DFT results

| Formula | Space group | Functional | Remark | Computed in-gap extent of unoccupied surface states below the bulk CBM [eV] | Computed extension of filled surface states into the gap from the valence band edge [eV] | Computed energy range of the band gap covered by surface states [eV] |
|---|---|---|---|---|---|---|
| triclinic Ga3ZnON3 | P1 | a search for surface states (r2SCAN) | may differ on a face or cut of like energy | 0.00 | 0.24 | 0.24 |
| Sr2CaWO6 | P21/c | a search for surface states (r2SCAN) | may differ on a face or cut of like energy | 0.00 | 0.64 | 0.64 |
| tetragonal GaCu2BSe4 | I-4 | a search for surface states (r2SCAN) | may differ on a face or cut of like energy | 0.00 | 0.00 | 0.00 |
| orthorhombic Zn2MgS3 | Cmc2_1 | a search for surface states (r2SCAN) | may differ on a face or cut of like energy | 0.00 | 0.00 | 0.00 |
| monoclinic ZrPrO2N | P2_1/c | a search for surface states (r2SCAN) | may differ on a face or cut of like energy; 4f levels left out | 0.00 | 0.04 | 0.04 |
| layered hexagonal MoMgN2 | - | a search for surface states (r2SCAN) | may differ on a face or cut of like energy | 1.05 | 0.00 | 0.84 |
| Ti2ON2 | P1 | a search for surface states (r2SCAN) | may differ on a face or cut of like energy; a learned potential puts a cut that couldn't be used 0.44 J/m² lower | 0.00 | 0.71 | 0.71 |
| tetragonal Cu2CaO4 | I4_1/a | a search for surface states (r2SCAN) | may differ on a face or cut of like energy | 0.00 | 0.09 | 0.09 |
| beta-hafnium molybdate | C2/c | a search for surface states (r2SCAN) | may differ on a face or cut of like energy | 0.00 | 0.75 | 0.75 |
| monoclinic Cu2B2SeS3 | C2 | a search for surface states (r2SCAN) | may differ on a face or cut of like energy | 0.35 | 0.00 | 0.35 |
| cubic Nb2Hg2O7 | Fd-3m | a search for surface states (r2SCAN) | a learned potential puts a cut that couldn't be used 0.56 J/m² lower; the crystal distorts in a learned potential | 0.00 | 0.20 | 0.20 |
| monoclinic calcium metaniobate | P2_1/c | a search for surface states (r2SCAN) | - | 0.00 | 0.48 | 0.48 |